Simulation summary

With RPBE, we obtain for the Al-doped (11-22)[1-100] symmetric tilt grain boundary in hcp Ru (solute coverage of 1.06 nm⁻²) (remark: the same calculation in r2SCAN missed its lab check) an impurity segregation energy at its preferred segregation site, relative to its preferred site in bulk ruthenium (negative if bound) of -0.29 eV.